Calculated properties

According to transition-state theory on r²SCAN+rVV10, the reaction [C4H12NSi]* + Ru(tmm)(CO)3 → [C4H12NSi]Ru(tmm)(CO)2* + CO (Ru(tmm)(CO)3 = tricarbonyl(trimethylenemethane)ruthenium) at a full inhibitor layer of bis(dimethylamino)dimethylsilane (bound by SiMe2(NMe2)2 + H* → SiC4H12N* + C2H7N; 1.4 per nm²) on Cu2O(100) with 5.6 bridging OH/nm² (model of native copper oxide) (surface cell area 1.43 nm², p = 10 Pa) (remark: not checked against measurements; an unconfirmed saddle; with estimated vibrations) has a log10 of the net rate per site in s⁻¹ at 150 °C, ignoring competing reactions of -20.1, a log10 of the net rate per site in s⁻¹ at 250 °C, ignoring competing reactions of -16.5 and a log10 of the net rate per site in s⁻¹ at 350 °C, ignoring competing reactions of -14.0.